First-principles data

compound; symmetry; system; functional; remark; result
TaWO4; Cmmm; -; PBE; -; "lattice constant a 7.054 Å; lattice constant b 7.098 Å; lattice constant c 2.789 Å; density 10.20 g/cm³; mean distance to the nearest neighbour 2.011 Å; shortest distance from Ta to its first shell of neighbours 2.033 Å"
ferroelectric LiTaO3; -; [11-20] axis strained uniaxially by +1%; PBEsol; doubtful; hole mass (harmonic mean over directions) 2.232 m_e